{"compound": "monoclinic ZrO2", "space_group": "P21/c, #14", "system": "Ir_{Zr}", "method": "hybrid DFT (HSE06)", "no-phonon line energy for electron trapping by the defect in charge state 0 [eV]": 2.66, "Franck–Condon relaxation energy on electron trapping by the 0 charge state [eV]": 0.84, "mean energy of the phonons coupled to electron capture by a center of charge 0 [meV]": 71, "lower limit of the Huang-Rhys parameter for electron capture at q = 0": 11.9, "classical activation energy for non-radiative electron capture by a centre of charge 0 [eV]": 0.99, "photoluminescence peak energy for radiative recombination of a conduction-band electron with the defect in charge state 0 [eV]": 1.82}
{"compound": "3R-MoS2", "system": "Sn_{S}, on the 3a site with 3 Mo neighbours at a mean 2.40 Å", "method": "DD-RSH-CAM", "no-phonon line energy for electron trapping by the defect in charge state 0 [eV]": 0.83, "Franck–Condon relaxation energy on electron trapping by the 0 charge state [eV]": 0.10, "mean energy of the phonons coupled to electron capture by a center of charge 0 [meV]": 24, "lower limit of the Huang-Rhys parameter for electron capture at q = 0": 4.1, "classical activation energy for non-radiative electron capture by a centre of charge 0 [eV]": 1.39, "photoluminescence peak energy for radiative recombination of a conduction-band electron with the defect in charge state 0 [eV]": 0.74}
{"compound": "rutile MgF2", "space_group": "P42/mnm", "system": "S on F's site", "method": "r2SCAN with HSE06 band edges", "remark": "this method missed its lab check on levels", "zero-phonon line (ZPL) for hole capture at q = -1 [eV]": 5.71, "relaxation energy E_rel (hole capture, initial charge -1) [eV]": 2.04, "avg. phonon energy (h⁺ capture at q = -1) [meV]": 47, "Huang–Rhys factor (lower bound) for hole capture in the -1 charge state": 44.0, "classical activation barrier to radiationless hole capture at a centre of charge -1 [eV]": 1.64, "free-to-bound emission linewidth at 300 K (hole capture in charge state -1) [eV]": 0.86}
{"compound": "4H-SiC", "space_group": "P63mc, #186", "system": "Ir_{Si}, on the 2b site with 4 C neighbours at a mean 1.89 Å", "method": "r2SCAN with HSE06 band edges", "zero-phonon line (ZPL) for hole capture at q = 0 [eV]": 1.92, "relaxation energy E_rel (hole capture, initial charge 0) [eV]": 0.28, "avg. phonon energy (h⁺ capture at q = 0) [meV]": 84, "Huang–Rhys factor (lower bound) for hole capture in the 0 charge state": 3.3, "classical activation barrier to radiationless hole capture at a centre of charge 0 [eV]": 2.38, "free-to-bound emission linewidth at 300 K (hole capture in charge state 0) [eV]": 0.38}
{"compound": "2H-MoSe2", "space_group": "P63/mmc, #194", "system": "Ni_{i}", "method": "DD-RSH-CAM", "remark": "a lower state may be missing; this method missed its lab check on levels", "zero-phonon line (ZPL) for hole capture at q = +1 [eV]": 0.85, "relaxation energy E_rel (hole capture, initial charge +1) [eV]": 0.75}
{"compound": "h-BN", "system": "vanadium on the B site", "method": "r2SCAN+rVV10 with HSE06 band edges", "remark": "this method missed its lab check on levels", "no-phonon line energy for electron trapping by the defect in charge state +1 [eV]": 3.28, "Franck–Condon relaxation energy on electron trapping by the +1 charge state [eV]": 0.42, "mean energy of the phonons coupled to electron capture by a center of charge +1 [meV]": 135, "lower limit of the Huang-Rhys parameter for electron capture at q = +1": 3.1, "classical activation energy for non-radiative electron capture by a centre of charge +1 [eV]": 4.85, "PL FWHM (300 K, electron capture, initial charge +1) [eV]": 0.56}
{"compound": "In4AsP3", "space_group": "P-43m, #215", "system": "Sn_{P}, an ordered alloy", "method": "DD-RSH-CAM", "remark": "this method missed its lab check on levels", "no-phonon line energy for electron trapping by the defect in charge state 0 [eV]": 0.64}
{"compound": "B-Ta2O5", "space_group": "C2/c, #15", "system": "Er_{Ta}", "method": "DD-RSH-CAM", "no-phonon line energy for electron trapping by the defect in charge state -1 [eV]": 3.60, "Franck–Condon relaxation energy on electron trapping by the -1 charge state [eV]": 1.75, "mean energy of the phonons coupled to electron capture by a center of charge -1 [meV]": 50, "lower limit of the Huang-Rhys parameter for electron capture at q = -1": 34.8, "classical activation energy for non-radiative electron capture by a centre of charge -1 [eV]": 0.49, "photoluminescence peak energy for radiative recombination of a conduction-band electron with the defect in charge state -1 [eV]": 1.85}
{"compound": "α-Al2O3", "space_group": "R-3c", "system": "Pd on Al's site", "method": "r2SCAN with HSE06 band edges", "no-phonon line energy for electron trapping by the defect in charge state 0 [eV]": 4.20, "Franck–Condon relaxation energy on electron trapping by the 0 charge state [eV]": 1.29, "mean energy of the phonons coupled to electron capture by a center of charge 0 [meV]": 88, "lower limit of the Huang-Rhys parameter for electron capture at q = 0": 14.6, "classical activation energy for non-radiative electron capture by a centre of charge 0 [eV]": 1.65, "PL FWHM (300 K, electron capture, initial charge 0) [eV]": 0.82}
{"compound": "cubic Sc2O3", "space_group": "Ia-3", "system": "C on O's site", "method": "hybrid DFT (HSE06)", "remark": "a charge may not be stable", "no-phonon line energy for electron trapping by the defect in charge state +3 [eV]": 2.92, "Franck–Condon relaxation energy on electron trapping by the +3 charge state [eV]": 1.99, "photoluminescence peak energy for radiative recombination of a conduction-band electron with the defect in charge state +3 [eV]": 0.93, "PL FWHM (300 K, electron capture, initial charge +3) [eV]": 0.81}
{"compound": "ZnInGaO4", "space_group": "R3m, #160", "system": "vanadium on the Ga site", "method": "hybrid DFT (HSE06)", "remark": "this method missed its lab check on levels", "no-phonon line energy for electron trapping by the defect in charge state +2 [eV]": 1.83, "Franck–Condon relaxation energy on electron trapping by the +2 charge state [eV]": 0.98, "mean energy of the phonons coupled to electron capture by a center of charge +2 [meV]": 89, "lower limit of the Huang-Rhys parameter for electron capture at q = +2": 11.0, "classical activation energy for non-radiative electron capture by a centre of charge +2 [eV]": 0.19, "photoluminescence peak energy for radiative recombination of a conduction-band electron with the defect in charge state +2 [eV]": 0.86}
{"compound": "AlAs", "system": "C_{i}", "method": "DD-RSH-CAM", "remark": "a lower state may be missing; this method missed its lab check on levels", "zero-phonon line (ZPL) for hole capture at q = -1 [eV]": 1.49, "relaxation energy E_rel (hole capture, initial charge -1) [eV]": 0.53, "avg. phonon energy (h⁺ capture at q = -1) [meV]": 35, "classical activation barrier to radiationless hole capture at a centre of charge -1 [eV]": 0.44, "luminescence band maximum for radiative capture of a hole by the defect with charge -1 [eV]": 0.97, "free-to-bound emission linewidth at 300 K (hole capture in charge state -1) [eV]": 0.42}
{"compound": "wurtzite ZnO", "space_group": "P63mc", "system": "Rh on Zn's site", "method": "hybrid DFT (HSE06)", "remark": "a charge may not be stable", "no-phonon line energy for electron trapping by the defect in charge state +1 [eV]": 1.35, "Franck–Condon relaxation energy on electron trapping by the +1 charge state [eV]": 1.10, "mean energy of the phonons coupled to electron capture by a center of charge +1 [meV]": 62, "lower limit of the Huang-Rhys parameter for electron capture at q = +1": 17.7, "classical activation energy for non-radiative electron capture by a centre of charge +1 [eV]": 0.01}
{"compound": "MgO", "system": "K_{Mg}", "method": "hybrid DFT (HSE06)", "remark": "not checked against measurements", "no-phonon line energy for electron trapping by the defect in charge state 0 [eV]": 5.99, "Franck–Condon relaxation energy on electron trapping by the 0 charge state [eV]": 1.03, "mean energy of the phonons coupled to electron capture by a center of charge 0 [meV]": 68, "lower limit of the Huang-Rhys parameter for electron capture at q = 0": 15.0, "classical activation energy for non-radiative electron capture by a centre of charge 0 [eV]": 5.98, "photoluminescence peak energy for radiative recombination of a conduction-band electron with the defect in charge state 0 [eV]": 4.96}
{"compound": "CuAu-I GaAlAs2", "system": "Ta_{Al}, an ordered alloy", "method": "r2SCAN with HSE06 band edges", "no-phonon line energy for electron trapping by the defect in charge state +1 [eV]": 1.01, "Franck–Condon relaxation energy on electron trapping by the +1 charge state [eV]": 0.10, "PL FWHM (300 K, electron capture, initial charge +1) [eV]": 0.17}
{"compound": "bixbyite In2O3", "system": "Ru_{i}", "method": "r2SCAN with HSE06 band edges", "remark": "a lower state may be missing; an unsure finite-size correction", "zero-phonon line (ZPL) for hole capture at q = +2 [eV]": 1.52, "relaxation energy E_rel (hole capture, initial charge +2) [eV]": 0.64, "avg. phonon energy (h⁺ capture at q = +2) [meV]": 53, "Huang–Rhys factor (lower bound) for hole capture in the +2 charge state": 11.9, "classical activation barrier to radiationless hole capture at a centre of charge +2 [eV]": 0.30, "free-to-bound emission linewidth at 300 K (hole capture in charge state +2) [eV]": 0.49}
{"compound": "GaAs", "system": "Zn_{i}", "method": "DD-RSH-CAM", "remark": "a lower state may be missing; this method missed its lab check on levels", "zero-phonon line (ZPL) for hole capture at q = +1 [eV]": 1.05, "relaxation energy E_rel (hole capture, initial charge +1) [eV]": 0.11, "luminescence band maximum for radiative capture of a hole by the defect with charge +1 [eV]": 0.94, "free-to-bound emission linewidth at 300 K (hole capture in charge state +1) [eV]": 0.18}
{"compound": "wurtzite CdSe", "space_group": "P63mc", "system": "As on Se's site", "method": "r2SCAN+rVV10 with HSE06 band edges", "remark": "this method missed its lab check on levels", "no-phonon line energy for electron trapping by the defect in charge state 0 [eV]": 0.95}
{"compound": "cuprite (Cu2O)", "system": "W_{Cu}", "method": "hybrid DFT (HSE06)", "zero-phonon line (ZPL) for hole capture at q = 0 [eV]": 1.02, "relaxation energy E_rel (hole capture, initial charge 0) [eV]": 0.25, "avg. phonon energy (h⁺ capture at q = 0) [meV]": 25, "classical activation barrier to radiationless hole capture at a centre of charge 0 [eV]": 0.62, "luminescence band maximum for radiative capture of a hole by the defect with charge 0 [eV]": 0.78, "free-to-bound emission linewidth at 300 K (hole capture in charge state 0) [eV]": 0.28}
{"compound": "ZnTe", "space_group": "F-43m", "system": "Sn on Zn's site", "method": "DD-RSH-CAM", "remark": "a charge may not be stable", "no-phonon line energy for electron trapping by the defect in charge state +1 [eV]": 1.67, "Franck–Condon relaxation energy on electron trapping by the +1 charge state [eV]": 0.65, "photoluminescence peak energy for radiative recombination of a conduction-band electron with the defect in charge state +1 [eV]": 1.02, "PL FWHM (300 K, electron capture, initial charge +1) [eV]": 0.44}
{"compound": "anatase (TiO2)", "system": "Cr_{Ti}", "method": "r2SCAN with HSE06 band edges", "remark": "this method missed its lab check on levels", "no-phonon line energy for electron trapping by the defect in charge state +1 [eV]": 2.06, "Franck–Condon relaxation energy on electron trapping by the +1 charge state [eV]": 0.74, "mean energy of the phonons coupled to electron capture by a center of charge +1 [meV]": 79, "lower limit of the Huang-Rhys parameter for electron capture at q = +1": 9.4, "classical activation energy for non-radiative electron capture by a centre of charge +1 [eV]": 0.59, "PL FWHM (300 K, electron capture, initial charge +1) [eV]": 0.60}
{"compound": "diamond cubic Si", "space_group": "Fd-3m", "system": "interstitial C", "method": "hybrid DFT (HSE06)", "remark": "a lower state may be missing; this method missed its lab check on levels", "no-phonon line energy for electron trapping by the defect in charge state +1 [eV]": 0.78, "Franck–Condon relaxation energy on electron trapping by the +1 charge state [eV]": 0.15, "mean energy of the phonons coupled to electron capture by a center of charge +1 [meV]": 54, "lower limit of the Huang-Rhys parameter for electron capture at q = +1": 2.8, "classical activation energy for non-radiative electron capture by a centre of charge +1 [eV]": 0.65, "photoluminescence peak energy for radiative recombination of a conduction-band electron with the defect in charge state +1 [eV]": 0.63}
{"compound": "α-AlF3", "space_group": "R-3c, #167", "system": "Cr_{i}", "method": "DD-RSH-CAM", "remark": "a lower state may be missing; this method missed its lab check on levels", "zero-phonon line (ZPL) for hole capture at q = +1 [eV]": 9.15, "relaxation energy E_rel (hole capture, initial charge +1) [eV]": 1.71, "avg. phonon energy (h⁺ capture at q = +1) [meV]": 66, "Huang–Rhys factor (lower bound) for hole capture in the +1 charge state": 26.1, "classical activation barrier to radiationless hole capture at a centre of charge +1 [eV]": 8.06, "luminescence band maximum for radiative capture of a hole by the defect with charge +1 [eV]": 7.44}
{"compound": "cubic BAs", "space_group": "F-43m", "system": "interstitial W", "method": "DD-RSH-CAM", "remark": "a lower state may be missing; this method missed its lab check on levels", "no-phonon line energy for electron trapping by the defect in charge state +1 [eV]": 1.14, "Franck–Condon relaxation energy on electron trapping by the +1 charge state [eV]": 0.12, "mean energy of the phonons coupled to electron capture by a center of charge +1 [meV]": 39, "lower limit of the Huang-Rhys parameter for electron capture at q = +1": 2.9, "classical activation energy for non-radiative electron capture by a centre of charge +1 [eV]": 2.29, "photoluminescence peak energy for radiative recombination of a conduction-band electron with the defect in charge state +1 [eV]": 1.03}